crystal & system & theory & remark & result \\
\hline
loss of one Br atom from adsorbed SiBr₂I to the surface, forming SiBrI* and Br*, on Si-terminated TaSi₂(101̄2) & - & harmonic transition-state theory on rev-vdW-DF2 & this method missed its lab check on barriers & log10(kf/s⁻¹) at 200 °C 10.0; log10(kf/s⁻¹) at 300 °C 10.5; log10(kf/s⁻¹) at 400 °C 10.8; log₁₀(k_−1/s⁻¹), reverse step, per site with θ = 1 for each reacting adsorbate, T = 300 °C 8.2 \\
MoO(CH₃)F₃* + H* -> MoOF₃* + CH₄* on Mo (110) & - & harmonic transition-state theory on RPBE//rev-vdW-DF2 & only an estimate, as no saddle converged & 200 °C forward rate constant per site at unit coverages, log10(k/s⁻¹) 0.9; 300 °C forward rate constant per site at unit coverages, log10(k/s⁻¹) 3.3; 400 °C forward rate constant per site at unit coverages, log10(k/s⁻¹) 5.0; log₁₀(k_−1/s⁻¹), reverse step, per site with θ = 1 for each reacting adsorbate, T = 300 °C -4.5 \\
the reaction SiN(CH3)2* + H* → HN(CH3)2* + Si* on Si-terminated C49-TiSi2(021) (axes a < c < b) & - & harmonic transition-state theory on rev-vdW-DF2 & this method missed its lab check on barriers; the saddle is only one stage's, and another may be higher; DFT didn't follow the whole path & 200 °C forward rate constant per site at unit coverages, log10(k/s⁻¹) -1.9; 300 °C forward rate constant per site at unit coverages, log10(k/s⁻¹) 0.7; 400 °C forward rate constant per site at unit coverages, log10(k/s⁻¹) 2.5; log₁₀(k_−1/s⁻¹), reverse step, per site with θ = 1 for each reacting adsorbate, T = 300 °C 6.0 \\
the reaction CH2NH2* → CHNH2* + H* on Ru(10-15) & - & harmonic transition-state theory on rev-vdW-DF2 & this method missed its lab check on barriers & log10(kf/s⁻¹) at 200 °C 7.4; log10(kf/s⁻¹) at 300 °C 8.4; log10(kf/s⁻¹) at 400 °C 9.1; log₁₀(k_−1/s⁻¹), reverse step, per site with θ = 1 for each reacting adsorbate, T = 300 °C 7.3 \\
elementary step NH₃(ads) + Cl(ads) → NH₂(ads) + HCl(ads) on tetragonal MoSi₂(112) with Si termination & - & harmonic transition-state theory on RPBE//rev-vdW-DF2 & a lower minimum lies just before the saddle & 200 °C forward rate constant per site at unit coverages, log10(k/s⁻¹) 3.1; 300 °C forward rate constant per site at unit coverages, log10(k/s⁻¹) 5.1; 400 °C forward rate constant per site at unit coverages, log10(k/s⁻¹) 6.5 \\
reaction Al(N(CH3)2)(acac)* → Al(N(CH3)2)* + acac* on Al-terminated θ-CuAl2(001) & acac: acetylacetonate & harmonic transition-state theory on rev-vdW-DF2 & this method missed its lab check on barriers; DFT didn't follow the whole path & log10(kf/s⁻¹) at 200 °C 2.7; log10(kf/s⁻¹) at 300 °C 4.5; log10(kf/s⁻¹) at 400 °C 5.7 \\
breakdown of CCHCC(C)O already adsorbed on iridium (211) into CCHC* and CCO* & - & harmonic transition-state theory on rev-vdW-DF2 & this method missed its lab check on barriers & log10(kf/s⁻¹) at 200 °C 4.3; log10(kf/s⁻¹) at 300 °C 6.0; log10(kf/s⁻¹) at 400 °C 7.1; log₁₀(k_−1/s⁻¹), reverse step, per site with θ = 1 for each reacting adsorbate, T = 300 °C 2.7 \\
reaction Mo((CH3)3CN)(NH)* → Mo((CH3)3CNH)N* on Mo/N-terminated β-Mo2N(001) & - & harmonic transition-state theory on optB88-vdW//rev-vdW-DF2 & the same calculation in rev-vdW-DF2 missed its lab check on barriers; the program warned about an electronic state & log10(kf/s⁻¹) at 200 °C -15.3; log10(kf/s⁻¹) at 300 °C -10.4; log10(kf/s⁻¹) at 400 °C -6.9 \\
loss of one H atom from adsorbed Ta(C₂H₅)Br₄ to the surface, forming Ta(C₂H₄)Br₄* and H*, on Al-terminated Al₃Ta(110) & - & harmonic transition-state theory on RPBE//rev-vdW-DF2 & the barrier may be too low, as DFT didn't follow the whole path & log10(kf/s⁻¹) at 200 °C 5.8; log10(kf/s⁻¹) at 300 °C 7.0; log10(kf/s⁻¹) at 400 °C 7.8; log₁₀(k_−1/s⁻¹), reverse step, per site with θ = 1 for each reacting adsorbate, T = 300 °C 11.3 \\
loss of one H atom from adsorbed CH₃NH to the surface, forming CH₂NH* and H*, on Si-terminated Mo₃Si(110) & - & harmonic transition-state theory on r²SCAN+rVV10//rev-vdW-DF2 & the same calculation in rev-vdW-DF2 missed its lab check on barriers & log10(kf/s⁻¹) at 200 °C 2.0; log10(kf/s⁻¹) at 300 °C 3.8; log10(kf/s⁻¹) at 400 °C 5.1; log₁₀(k_−1/s⁻¹), reverse step, per site with θ = 1 for each reacting adsorbate, T = 300 °C 9.7 \\
reaction Ta((CH3)3CN)(N(CH3)2)3* → Ta((CH3)3CN)(N(CH3)2)2* + N(CH3)2* on N-terminated ε-TaN(10-11) & - & harmonic transition-state theory on optB88-vdW//rev-vdW-DF2 & the same calculation in rev-vdW-DF2 missed its lab check on barriers & log10(kf/s⁻¹) at 200 °C 13.0; log10(kf/s⁻¹) at 300 °C 13.1; log10(kf/s⁻¹) at 400 °C 13.1; log₁₀(k_−1/s⁻¹), reverse step, per site with θ = 1 for each reacting adsorbate, T = 300 °C -6.0; log10 of the reactive sticking coefficient at 300 °C 0.0 \\
the reaction CN* → C* + N* on Al-terminated Al3Ti(110) & - & harmonic transition-state theory on r²SCAN+rVV10//rev-vdW-DF2 & the same calculation in rev-vdW-DF2 missed its lab check on barriers & log10(kf/s⁻¹) at 200 °C 2.2; log10(kf/s⁻¹) at 300 °C 4.1; log10(kf/s⁻¹) at 400 °C 5.5; log₁₀(k_−1/s⁻¹), reverse step, per site with θ = 1 for each reacting adsorbate, T = 300 °C 0.3 \\